Calculated properties

[PBE0-D3(BJ)/SMD//B3LYP-D4] reaction in which HF, acting with the H3O⁺ cation, splits the Y–O bond of Y(OH)2(H2O)–OSi(OH)3 (a cluster model of yttrium silicate) in water, via initial addition of the incoming ligand to the metal, 1 M etchant as a preformed complex, 3 added explicit waters (remark: this method missed its lab check; includes the metal's uptake of water; the metal may hold too few waters; forms with a further bridge, which can be much lower, were left out): G_rel of the intermediate after coordination of a new non-water ligand to the metal and before bond cleavage (25 °C, reference: separated reactants) = -156.1 kJ/mol, free energy of the second transition state (Y–O bond breaking) relative to the isolated reactants at 25 °C = -112.8 kJ/mol
[DLPNO-CCSD(T)/CBS//B3LYP-D4 plus ωB97M-V/SMD solvation] aqueous-phase oxidation of In(OH)2(H2O)-AsH2 (a model cluster for InAs) with H2O2 at the In-As bond, microsolvated by 3 additional H2O, c(etchant) = 1 mol/L, oxidation in multiple steps (remark: this method missed its lab check; includes the metal's uptake of water; the metal may hold too few waters): Gibbs energy of the intermediate relative to the separated reactants (with the bond whole and no new group other than water on the metal after the oxidant has split, 25 °C) = -262.0 kJ/mol, free energy of the second transition state (In–As bond breaking) relative to the isolated reactants at 25 °C = -257.2 kJ/mol